With r2SCAN, we obtain for a Ga atom (bonded to 5 O; to 6 O without the defect; 2.44 Å from the defect) at an O vacancy with one H 4.0 Å away (charge +1; as H on metal; the missing O was bonded to 3 Ga; the metals nearest to the vacant site are Ga at 1.7 Å, Ga at 2.1 Å, Ga at 2.4 Å, Ga at 3.0 Å and Ga at 3.4 Å) in amorphous oxide of Ga and Zn in the atomic ratio 5:1 (remark: not checked against measurements; a learned potential made the glass; includes a lasting rearrangement of the glass; without the cell's charged background, about 0.2 eV higher per unit of positive charge; with the core hole its sign may differ) an initial-state Ga 1s core-level binding energy shift relative to the Ga average in the defect-free film of -0.36 eV and an initial-state ΔBE(Ga 1s) vs. the same atom without the defect of 0.23 eV.

With r2SCAN, we obtain for a Ga atom (bonded to 5 O; 4.00 Å from the defect) at an O vacancy (charge 0; the missing O was bonded to 1 In and 2 Ga; nearest metals In at 1.3 Å, Ga at 1.6 Å, In at 3.5 Å, Ga at 3.5 Å and Ga at 3.5 Å) in amorphous oxide of In and Ga in the atomic ratio 1:1 (remark: not checked against measurements; a learned potential made the glass; includes a lasting rearrangement of the glass; with the core hole its sign may differ) an initial-state Ga 1s core-level binding energy shift relative to the Ga average in the defect-free film of 0.29 eV and an initial-state ΔBE(Ga 1s) vs. the same atom without the defect of -0.14 eV.

Calculations on a Ga atom (bonded to 4 O; 3.18 Å from the defect) at an O vacancy (charge 0; the missing O was bonded to 1 In and 2 Ga; nearest metals In at 1.2 Å, Ga at 1.6 Å, Ga at 3.2 Å, Ga at 3.3 Å and Ga at 3.4 Å) in amorphous In-Ga-Zn oxide (In:Ga:Zn = 1:4:1) with r2SCAN (remark: not checked against measurements; a learned potential made the glass; includes a lasting rearrangement of the glass; with the core hole its sign may differ) yield an initial-state Ga 1s core-level binding energy shift relative to the Ga average in the defect-free film of 0.19 eV and an initial-state ΔBE(Ga 1s) vs. the same atom without the defect of 0.03 eV.

Calculations on a Ga atom (bonded to 4 O; 3.90 Å from the defect) at an O vacancy with one H 3.0 Å away (charge -1; as H on metal; the missing O was bonded to 3 Ga; the metals nearest to the vacant site are Ga at 1.0 Å, Ga at 1.8 Å, Ga at 2.5 Å, Ga at 3.0 Å and Ga at 3.2 Å) in amorphous form of Ga2O3 with r2SCAN (remark: not checked against measurements; a learned potential made the glass; metals trap two of the electrons; includes a lasting rearrangement of the glass; without the cell's charged background, about 0.2 eV higher per unit of positive charge; with the core hole its sign may differ) yield an initial-state Ga 1s core-level binding energy shift relative to the Ga average in the defect-free film of 0.27 eV and an initial-state ΔBE(Ga 1s) vs. the same atom without the defect of -0.17 eV.

With r2SCAN, we obtain for a Ga atom (bonded to 5 O; 2.98 Å from the defect) at interstitial H (charge +1; as a hydroxyl; nearest metals Ga at 2.4 Å, Ga at 2.5 Å, In at 2.5 Å, Ga at 2.6 Å and In at 2.8 Å) in amorphous In-Ga oxide (In:Ga = 1:2) (remark: not checked against measurements; a learned potential made the glass; without the cell's charged background, about 0.2 eV higher per unit of positive charge; with the core hole its sign may differ) an initial-state Ga 1s core-level binding energy shift relative to the Ga average in the defect-free film of 0.20 eV and an initial-state ΔBE(Ga 1s) vs. the same atom without the defect of 0.09 eV.

Calculations on a Ga atom (bonded to 4 O; 3.84 Å from the defect) at an O vacancy (charge +2; the missing O was bonded to 1 In, 1 Ga and 2 Zn; nearest metals In at 2.2 Å, Zn at 2.3 Å, Ga at 2.5 Å, Zn at 2.6 Å and In at 3.6 Å) in amorphous In-Ga-Zn-O (In:Ga:Zn = 3:2:1) with r2SCAN (remark: not checked against measurements; a learned potential made the glass; includes a lasting rearrangement of the glass; without the cell's charged background, about 0.2 eV higher per unit of positive charge; with the core hole its sign may differ) yield an initial-state Ga 1s core-level binding energy shift relative to the Ga average in the defect-free film of -0.14 eV and an initial-state ΔBE(Ga 1s) vs. the same atom without the defect of 0.05 eV.

Calculations on a Ga atom (bonded to 4 O; 2.34 Å from the defect) at two interstitial H from a split H2 (charge 0; as one H on metal and a hydroxyl; the metals nearest to either H are Zn at 1.7 Å, Zn at 1.8 Å, Ga at 2.3 Å, Zn at 2.5 Å and In at 2.7 Å) in amorphous In-Ga-Zn-O (In:Ga:Zn = 1:3:6) with r2SCAN (remark: not checked against measurements; a learned potential made the glass; with the core hole its sign may differ) yield an initial-state Ga 1s core-level binding energy shift relative to the Ga average in the defect-free film of 0.47 eV and an initial-state ΔBE(Ga 1s) vs. the same atom without the defect of 0.45 eV.

With r2SCAN, we obtain for a Ga atom (bonded to 6 O; 3.89 Å from the defect) at interstitial H (charge -1; as H on metal; nearest metals Zn at 1.7 Å, Zn at 1.7 Å, Ga at 3.1 Å, Ga at 3.2 Å and Ga at 3.4 Å) in amorphous Ga-Zn oxide (Ga:Zn = 1:1) (remark: not checked against measurements; a learned potential made the glass; usually not the lowest form at this charge; without the cell's charged background, about 0.2 eV higher per unit of positive charge; with the core hole its sign may differ) an initial-state Ga 1s core-level binding energy shift relative to the Ga average in the defect-free film of -0.09 eV and an initial-state ΔBE(Ga 1s) vs. the same atom without the defect of -0.13 eV.

Calculations on a Ga atom (bonded to 4 O; 3.86 Å from the defect) at interstitial H (charge -1; as H on metal; nearest metals Ga at 1.5 Å, In at 2.5 Å, Ga at 2.8 Å, Ga at 2.9 Å and Ga at 3.2 Å) in amorphous oxide of In and Ga in the atomic ratio 1:5 with r2SCAN (remark: not checked against measurements; a learned potential made the glass; usually not the lowest form at this charge; without the cell's charged background, about 0.2 eV higher per unit of positive charge; with the core hole its sign may differ) yield an initial-state Ga 1s core-level binding energy shift relative to the Ga average in the defect-free film of 0.25 eV and an initial-state ΔBE(Ga 1s) vs. the same atom without the defect of 0.08 eV.

Calculations on a Ga atom (bonded to 5 O; to 4 O without the defect; 2.88 Å from the defect) at interstitial H (charge -1; as a hydroxyl; nearest metals Zn at 2.4 Å, Zn at 2.5 Å, Ga at 2.9 Å, Ga at 3.2 Å and In at 3.3 Å) in amorphous In-Ga-Zn-O (In:Ga:Zn = 3:1:2) with r2SCAN (remark: not checked against measurements; a learned potential made the glass; it may ionize in a larger cell; metals trap two of the electrons, and in HSE06 such forms are almost never as stable as charge +1; includes a lasting rearrangement of the glass; without the cell's charged background, about 0.2 eV higher per unit of positive charge; with the core hole its sign may differ) yield an initial-state Ga 1s core-level binding energy shift relative to the Ga average in the defect-free film of -0.66 eV and an initial-state ΔBE(Ga 1s) vs. the same atom without the defect of -0.46 eV.

With r2SCAN, we obtain for a Ga atom (bonded to 4 O and 1 H; to 5 O without the defect; 1.85 Å from the defect) at interstitial H (charge -1; as H on metal; nearest metals In at 1.8 Å, Ga at 1.9 Å, In at 2.5 Å, Zn at 2.6 Å and In at 3.2 Å) in amorphous In-Ga-Zn-O (In:Ga:Zn = 2:3:1) (remark: not checked against measurements; a learned potential made the glass; usually not the lowest form at this charge; without the cell's charged background, about 0.2 eV higher per unit of positive charge; with the core hole its sign may differ) an initial-state Ga 1s core-level binding energy shift relative to the Ga average in the defect-free film of -0.03 eV and an initial-state ΔBE(Ga 1s) vs. the same atom without the defect of 0.16 eV.

Calculations on a Ga atom (bonded to 4 O; to 5 O without the defect; 3.93 Å from the defect) at an O vacancy (charge +2; the missing O was bonded to 2 In and 1 Ga; nearest metals Ga at 1.9 Å, In at 2.5 Å, In at 2.8 Å, In at 3.2 Å and In at 3.6 Å) in amorphous oxide of In and Ga in the atomic ratio 2:1 with r2SCAN (remark: not checked against measurements; a learned potential made the glass; includes a lasting rearrangement of the glass; without the cell's charged background, about 0.2 eV higher per unit of positive charge; with the core hole its sign may differ) yield an initial-state Ga 1s core-level binding energy shift relative to the Ga average in the defect-free film of 0.10 eV and an initial-state ΔBE(Ga 1s) vs. the same atom without the defect of 0.29 eV.